Within RPBE//r2SCAN+rVV10, an inhibitor layer of ethanol (bound by EtOH → C2H5O* + ½ H2) on bare Cu(111) (1.48 nm² cell) (remark: r2SCAN+rVV10 missed its lab check on layers' densities and losses) is found to have a coverage-dependent reaction energy per added molecule (0 to 0.7 molecules per nm²) of 0.53 eV, a coverage-dependent reaction energy per added molecule (0.7 to 1.3 molecules per nm²) of 0.59 eV, a coverage-dependent reaction energy per added molecule (1.3 to 2 molecules per nm²) of 0.63 eV, a coverage-dependent reaction energy per added molecule (2 to 2.7 molecules per nm²) of 0.69 eV, a coverage-dependent reaction energy per added molecule (2.7 to 3.4 molecules per nm²) of 0.76 eV and a coverage-dependent reaction energy per added molecule (3.4 to 4 molecules per nm²) of 0.72 eV. Within RPBE//r2SCAN+rVV10, an inhibitor layer of imidazole (bound by imidazole → C3H3N2* + ½ H2) on W(110) (clean surface) (A = 1.48 nm² per cell) (remark: r2SCAN+rVV10 missed its lab check on layers' densities and losses) is found to have a coverage-dependent reaction energy per added molecule (0 to 0.7 molecules per nm²) of -1.07 eV, a coverage-dependent reaction energy per added molecule (0.7 to 1.3 molecules per nm²) of -0.98 eV, a coverage-dependent reaction energy per added molecule (1.3 to 2 molecules per nm²) of -0.92 eV, a coverage-dependent reaction energy per added molecule (2 to 2.7 molecules per nm²) of -0.89 eV, a coverage-dependent reaction energy per added molecule (2.7 to 3.4 molecules per nm²) of -0.43 eV and a coverage-dependent reaction energy per added molecule (3.4 to 4 molecules per nm²) of -0.37 eV.